Computed values

With HISS, we obtain for a tetragonal Ca3Pd2(100) slab (P4/mbm) (15.4 Å film) (remark: doubtful) a density of states within about 0.2 eV of the Fermi level of 0.422 states/eV per atom.

With LDA+SOC, we obtain for a (11-20) surface slab of BaGeAs (about 9 Å thick) a density of states within about 0.2 eV of the Fermi level of 0.365 states/eV per atom.

With GGA-PBEsol, we obtain for the (001) surface of Y4Ga2N (I4/mmm) (22.3 Å film) a density of states within about 0.2 eV of the Fermi level of 0.493 states/eV per atom.

With WC, we obtain for a (110) surface slab of HgTl (about 11 Å thick) (remark: doubtful) a density of states within about 0.2 eV of the Fermi level of 0.471 states/eV per atom.

With GGA-PBEsol, we obtain for an orthorhombic SrBiAs(001) slab (Cmcm) (6.5 Å film) (remark: doubtful) a density of states within about 0.2 eV of the Fermi level of 0.697 states/eV per atom.

Calculations on a monoclinic Ga2Al3O8(100) slab (C2/m) (4.5 Å film) with HSE yield a density of states within about 0.2 eV of the Fermi level of 0.384 states/eV per atom.

With r2SCAN+rVV10, we obtain for monoclinic Ta2MoS5Se (Cm) a density of states within about 0.2 eV of the Fermi level of 0.578 states/eV per atom.

Calculations on the (11-20) surface of Mg4PtPdGe2 (P-6m2) (4.4 Å film) with r²SCAN yield a density of states within about 0.2 eV of the Fermi level of 0.369 states/eV per atom.

With AM05, we obtain for a rhombohedral AgCu3(11-20) slab (R-3m) (4.0 Å film) a density of states within about 0.2 eV of the Fermi level of 0.323 states/eV per atom.

With GGA-PBEsol, we obtain for a cubic diyttrium carbide(001) slab (Fd-3m) (10.2 Å film) a density of states within about 0.2 eV of the Fermi level of 0.881 states/eV per atom.

Calculations on a tetragonal Ru4Ir4Ni(001) slab (I4/mmm) (7.5 Å film) with r²SCAN yield a density of states within about 0.2 eV of the Fermi level of 1.155 states/eV per atom.

Calculations on a monoclinic Zr3FeCu(100) slab (C2/m) (7.8 Å film) with HSE yield a density of states within about 0.2 eV of the Fermi level of 0.726 states/eV per atom.

Calculations on a monoclinic Sc3PTe(010) slab (P2_1/m) (3.9 Å film) with r²SCAN yield a density of states within about 0.2 eV of the Fermi level of 0.897 states/eV per atom.

Calculations on a tetragonal HfPt2Cu(100) slab (I4/mmm) (5.9 Å film) with r²SCAN yield a density of states within about 0.2 eV of the Fermi level of 0.825 states/eV per atom.

Calculations on a (110) surface slab of Ba2Zn (about 12 Å thick, with Ca for the outermost Ba) with HSE12 yield a density of states within about 0.2 eV of the Fermi level of 0.701 states/eV per atom.

With optB88-vdW, we obtain for a (010) film of Co5Pt6Cu (about 11 Å thick ({110} on the underlying tetragonal axes), with Ir for the outermost Co) a density of states within about 0.2 eV of the Fermi level of 1.288 states/eV per atom, a spin polarisation near the Fermi level of -14.30 % and a largest spin moment on one atom of 1.789 μB.